DFT results

Calculations on monoclinic SrMoF₅ in C2/c with r2SCAN+U yield a mean Bader charge (Sr) of 1.75 e, a mean Bader charge (Mo) of 2.19 e and a mean Bader charge (F) of -0.79 e.
Calculations on orthorhombic ScGaO₃ in Pnma with r2SCAN meta-GGA yield a mean Bader charge (Sc) of 2.11 e, a mean Bader charge (Ga) of 2.00 e and a mean Bader charge (O) of -1.37 e.
Calculations on orthorhombic Ba₂Mg₅Zn₅ in Pmmm with r2SCAN meta-GGA yield a mean Bader charge (Ba) of 1.07 e, a mean Bader charge (Mg) of 1.05 e and a mean Bader charge (Zn) of -1.48 e.
With r2SCAN+rVV10, we obtain for C13H14O3S2 in P21 a mean Bader charge (C) of -0.04 e, a mean Bader charge (H) of 0.07 e, a mean Bader charge (O) of -1.33 e and a mean Bader charge (S) of 1.74 e.
With r2SCAN+rVV10, we obtain for monoclinic BiTe₂ in C2/m a mean Bader charge (Bi) of 0.76 e and a mean Bader charge (Te) of -0.38 e.
With r2SCAN meta-GGA, we obtain for KEu2TaO6 in C2/m a mean Bader charge (K) of 0.83 e, a mean Bader charge (Eu) of 2.10 e, a mean Bader charge (Ta) of 2.84 e and a mean Bader charge (O) of -1.31 e.
With r2SCAN meta-GGA, we obtain for CaIrSi in P4/nmm a mean Bader charge (Ca) of 1.33 e, a mean Bader charge (Ir) of -1.53 e and a mean Bader charge (Si) of 0.20 e.
With r2SCAN+rVV10, we obtain for triclinic K₄CoP₂S₈ in P1̄ a mean Bader charge (K) of 0.83 e, a mean Bader charge (Co) of 0.72 e, a mean Bader charge (P) of 1.58 e and a mean Bader charge (S) of -0.90 e.